First-principles data

The initial uptake of tricarbonyl(trimethylenemethane)ruthenium after the inhibitor acetic acid (100 Pa; a layer with a one-molecule gap in each cell wherever it stays, which leaves SiOCH with none) on bare Ru(0001) versus methylated amorphous SiO₂ (a model of SiOCH), with 2.8 Si-CH₃ and 1.4 OH per nm² (precursor pressure of 10 Pa) was studied in transition-state theory on rev-vdW-DF2//r2SCAN+rVV10 (no better than guessing on published processes) (remark: this method missed its lab check on sticking probabilities; first steps on ideal surfaces, not a film's selectivity; one patch of a glass that a learned potential made; the limits are for a further step that takes 1 s or no time; the slab may have a lower form; this approach missed its lab check on selectivity; uptake on Ru(0001) is rough; uptake on SiOCH may be too low), where its lower limit of log10 of the uptake rate on Ru(0001) over that on SiOCH (250 °C) equals -12.6, its lower limit of log10 of the uptake rate on Ru(0001) over that on SiOCH (350 °C) equals -10.7, its upper limit of log10 of the uptake rate on Ru(0001) over that on SiOCH (250 °C) equals -10.2 and its upper limit of log10 of the uptake rate on Ru(0001) over that on SiOCH (350 °C) equals -6.5.